Calculated properties

Compound & Symmetry & Case & Method & Remark & Result \\
\hline
δ-Sb$_{2}$Te & - & sulfur on the tellurium site ($\mathrm{S_{Te}}$) (3-fold site), 1-in-12 replacement & PET-MAD-S 1.6 (machine-learned potential) & doubtful: it includes the strain energy of another functional's geometry & substitution energy 0.03 eV \\
Ti2TaNbC3 & R3m & (11-20) surface, 7.7 Å film & SG4 & doubtful: it includes the strain energy of another functional's geometry & surface energy 3.50 J/m² \\
Ti2VFe & P4/mmm & (110) surface, 6.2 Å film & SevenNet-l3i5 (machine-learned potential) & - & surface energy 1.79 J/m² \\
Cs2GaH4Cl & P4/mmm & - & HSE06 hybrid DFT & - & calculated band gap 1.56 eV \\
Cs$_{2}$NaFeBr$_{6}$ (cesium sodium iron bromide) & No. 139 & neutral bromine vacancy defect ($\mathrm{Vac_{Br}}$), 30-atom supercell & DFT (PBEsol) & not the ground state & net spin moment of the cell 14 μB; largest spin moment on one atom 3.755 μB \\
RbIO$_{2}$F$_{2}$ (rubidium difluoroiodate) & No. 29 & neutral fluorine vacancy defect ($\mathrm{Vac_{F}}$) (3-fold site), 24-atom supercell & HSE06 hybrid DFT & - & calculated widest gap near the Fermi level 1.785 eV; calculated gap between filled and empty levels 1.785 eV; net spin moment of the cell 1 μB; largest spin moment on one atom 0.145 μB \\
Ca$_{2}$CuFeO$_{3}$S & - & (100) film, approximately 8 Å thick, with Co on the outermost Fe sites & DFT (PBEsol) & - & net magnetic moment 0.47 μB per atom \\
Ta$_{3}$Te$_{5}$Se & No. 8 & - & HSE06+D3(BJ) & - & formation energy -0.55 eV per atom \\